Calculated properties

SrO$_{2}$ (strontium dioxide) in #63, uniaxially strained by -3% along [100] by r²SCAN+D4 → frequency of the lowest Γ-point optical mode (negative values denote imaginary frequencies) 74.00 1/cm, mean electronic dielectric constant ε$_{∞}$ 2.688, directionally averaged long-wavelength refractive index 1.639
VMo2AlN4 in P3m1 by PET-OMAD-S (machine-learned potential) → frequency of the lowest Γ-point optical mode (negative values denote imaginary frequencies) 79.38 1/cm
CaAu$_{2}$GeS$_{4}$ in #23, in the unit cell of CaAg$_{2}$GeS$_{4}$ by PET-OMat-S (machine-learned potential) → frequency of the lowest Γ-point optical mode (negative values denote imaginary frequencies) 21.04 1/cm
LaBiAl2O6 in Imm2, +1.5% uniaxial strain along [100] by SevenNet-0 (machine-learned potential) → frequency of the lowest Γ-point optical mode (negative values denote imaginary frequencies) -41.95 1/cm
Na2LiN9 in C2/m by r2SCAN → frequency of the lowest Γ-point optical mode (negative values denote imaginary frequencies) 81.33 1/cm, mean electronic dielectric constant ε$_{∞}$ 2.448, directionally averaged long-wavelength refractive index 1.565
ordered Sc$_{0.6}$Ga$_{0.2}$Al$_{0.2}$N in #160 by PBEsol → frequency of the lowest Γ-point optical mode (negative values denote imaginary frequencies) 60.36 1/cm, mean electronic dielectric constant ε$_{∞}$ 6.435, directionally averaged long-wavelength refractive index 2.537, birefringence (n$_{e}$ − n$_{o}$) -0.058
InB$_{3}$As$_{2}$SbP in #6 by r2SCAN → frequency of the lowest Γ-point optical mode (negative values denote imaginary frequencies) 67.35 1/cm
CrF$_{6}$ (chromium(VI) fluoride) in #148, at 2 GPa by r²SCAN+rVV10 → frequency of the lowest Γ-point optical mode (negative values denote imaginary frequencies) 128.3 1/cm
SnGe$_{6}$C in #156, uniaxially strained by +0.75% along [0001] by PBEsol → frequency of the lowest Γ-point optical mode (negative values denote imaginary frequencies) 40.37 1/cm
YCu$_{2}$Ga$_{2}$ in #139 by PBEsol → frequency of the lowest Γ-point optical mode (negative values denote imaginary frequencies) 99.44 1/cm, phonon-limited basal-plane resistivity at 300 K 11.39 μΩ cm, ρ$_{c}$ (phonon-limited, 300 K) 19.07 μΩ cm, total EPC strength λ 0.437, electron mean free path (EMFP) at 300 K 7.701 nm
CoSi2 in I4/mcm, at 4.5 GPa by PBEsol → frequency of the lowest Γ-point optical mode (negative values denote imaginary frequencies) 179.2 1/cm
BaSrBi$_{2}$O$_{2}$Te$_{3}$ in #8 by MACE-MPA-0 (machine-learned potential) → frequency of the lowest Γ-point optical mode (negative values denote imaginary frequencies) 42.38 1/cm